DFT results

compound & space group & case & functional & remark & result & expt. \\
\hline
substitutional N on the Se site in freestanding 1T-PtSe2 monolayer & - & - & r²SCAN+rVV10 + spin-orbit coupling & such values missed their lab check & donor level (0/+) above E_v -0.47 eV; donor level (0/+) below E_c 1.86 eV; charge-state transition energy E(+1/0) on the absolute vacuum scale -6.22 eV; acceptor level (-/0) above E_v 1.39 eV; acceptor level (-/0) below E_c 0.00 eV; charge-state transition energy E(0/-1) on the absolute vacuum scale -4.36 eV & - \\
ZrO2 & Pca21 & La on Zr's site & HSE06 hybrid DFT & less sure for a partly filled d or f shell; the host's gap may be too narrow; not checked against measurements & transition level (-/+) above E_v 0.98 eV; transition level (-/+) below E_c 4.55 eV & - \\
sinoite (Si2ON2) & - & Pt(Si) & G0W0@r²SCAN + r²SCAN relaxation energies & spin-orbit coupling matters here, and is left out; less sure for a partly filled d or f shell; a charge may not be stable; the carriers may be the host's own; the host's gap may be too narrow; not converged with the cell's size; not checked against measurements & double donor level (+/2+) above E_v 0.38 eV & - \\
free-standing monolayer 2H-WS2 with Cl replacing S next to a vacancy of S in the opposite S plane & - & - & HSE06 hybrid DFT & such values missed their lab check & donor level (0/+) above E_v 0.93 eV; donor level (0/+) below E_c 1.44 eV; charge-state transition energy E(+1/0) on the absolute vacuum scale -5.19 eV; acceptor level (-/0) above E_v 2.10 eV; acceptor level (-/0) below E_c 0.26 eV; charge-state transition energy E(0/-1) on the absolute vacuum scale -4.01 eV & - \\
low quartz (SiO2) & - & S(O)–V(O) complex, total magnetic moment 1 μB for q = +1 and 0 μB for q = 0, metastable configuration at q = 0 & DD-r²SCAN & one charge is never the lowest (negative U) & donor level (0/+) above E_v 6.78 eV; donor level (0/+) below E_c 3.80 eV & - \\
4H-SiC & P6_3mc, hexagonal & Be(C), k-type C site, M = 0 μB (q = +2), M = 1 μB (q = +1), metastable structure at q = +1 & HSE06 hybrid DFT & it has rearranged away from the named sites; one charge is never the lowest (negative U) & double donor level (+/2+) above E_v 1.46 eV; double donor level (+/2+) below E_c 1.69 eV & - \\
MgO & Fm-3m & Fe on Mg's site & r²SCAN with HSE06 band edges & less sure for a partly filled d or f shell; the host's gap may be too narrow; this method missed its lab check & double donor level (+/2+) above E_v 0.67 eV; double donor level (+/2+) below E_c 5.87 eV; donor level (0/+) above E_v 3.25 eV; donor level (0/+) below E_c 3.29 eV; acceptor level (-/0) above E_v 5.99 eV; acceptor level (-/0) below E_c 0.55 eV & MgO (Fm-3m): defect level below the conduction band 3.3 eV (single crystal, for Fe, donor, Fe2+/Fe3+ on Mg site, high-temperature conductivity), defect level below the conduction band 3.31 eV (for Fe, donor, Fe2+ to Fe3+ on Mg site, thermal ionisation, bulk) \\
substitutional Zn on the Sn site in freestanding 1T-SnSe2 monolayer & - & - & r²SCAN+rVV10 & a shallow level, mostly set by the cell's size; depends on the cell's size; the same atoms are lower as another defect; such values missed their lab check & double donor level (+/2+) above E_v 0.19 eV; double donor level (+/2+) below E_c 0.91 eV; charge-state transition energy E(+2/+1) on the absolute vacuum scale -6.15 eV & - \\